[DFT (r2SCAN)] orthorhombic Rb2HgSn (space group Cmcm), (110) surface: γ_surf = 0.24 J m-2